| formula | case | theory | remark | In 3d BE shift vs. mean In BE of the defect-free film [eV] |
|---|---|---|---|---|
| amorphous InGaZnO4 (cooled at 270 K/ps) | In atom (neighbours O at 2.10, 2.15, 2.21, 2.26 and 2.29 Å; H at 1.85 Å; nearest metal In at 3.07 Å; 1.85 Å from the defect) at interstitial H (charge -1; as H on metal; nearest metals In at 1.8 Å, In at 1.9 Å, In at 2.6 Å, Zn at 3.2 Å and In at 3.6 Å) | LAK ΔSCF on r2SCAN geometries | not checked against measurements; a learned potential made the glass; usually not the lowest form at this charge; without the cell's charged background, about 0.2 eV higher per unit of positive charge | 0.21 |